Simulation summary

r2SCAN + spin-orbit coupling run on LiBrO4·3H2O [P63mc], holes finished: Seebeck coefficient S at T = 600 K and doping concentration 1e+18 cm⁻³ = 779 μV K⁻¹, Seebeck coefficient S at T = 600 K and doping concentration 1e+19 cm⁻³ = 581 μV K⁻¹, Seebeck coefficient S at T = 600 K and doping concentration 1e+20 cm⁻³ = 382 μV K⁻¹, Seebeck coefficient S at T = 600 K and doping concentration 1e+21 cm⁻³ = 187 μV K⁻¹
HSE run on K₃LiSi₄ [Pnma, orthorhombic] finished: high-frequency dielectric constant ε_∞ = 5.68, optical index n = 2.38, linear birefringence = 0.201, R (below E_g) = 0.167, electronic polarizability = 33.1 Å³ per formula unit
r2SCAN+U run on Ag₃Ni(PO₄)₂ [C2/m, monoclinic] (remark: has imaginary modes; without LO-TO splitting) finished: highest Γ-point phonon frequency = 1038 1/cm
r2SCAN+U run on CoP2O6 [C2/c], at 300 K finished: 50% quantile of the κ_L-weighted phonon frequency distribution = 86 1/cm, 90% quantile of the κ_L-weighted phonon frequency distribution = 327 1/cm
r2SCAN+rVV10 run on Cs₃In₂Br₉ [P6₃/mmc, hexagonal] finished: √⟨u²⟩ per Cartesian component for Cs at 0 K = 0.054 Å, √⟨u²⟩ per Cartesian component for In at 0 K = 0.044 Å, √⟨u²⟩ per Cartesian component for Br at 0 K = 0.055 Å
r2SCAN and r2SCAN+rVV10 run on cristobalite-like GeSe₂ [I4̄2d, tetragonal] (remark: signs depend on the cell's orientation) finished: r41 Pockels coefficient = -7.10 pm/V, r63 Pockels coefficient = -5.63 pm/V
r2SCAN+U+rVV10 run on CrSiF6·4H2O [P21/c] finished: √⟨u²⟩ per Cartesian component for Cr at 298 K = 0.117 Å, √⟨u²⟩ per Cartesian component for H at 298 K = 0.198 Å, √⟨u²⟩ per Cartesian component for Si at 298 K = 0.110 Å, √⟨u²⟩ per Cartesian component for O at 298 K = 0.144 Å, √⟨u²⟩ per Cartesian component for F at 298 K = 0.148 Å
r²SCAN run on ZrCuSi [Pnma, orthorhombic] finished: vibrational Helmholtz energy A_vib at 50 K = 40 meV per atom, vibrational Helmholtz energy A_vib at 100 K = 38 meV per atom, vibrational Helmholtz energy A_vib at 200 K = 24 meV per atom, vibrational Helmholtz energy A_vib at 298 K = 1 meV per atom, vibrational Helmholtz energy A_vib at 600 K = -113 meV per atom, vibrational Helmholtz energy A_vib at 1000 K = -322 meV per atom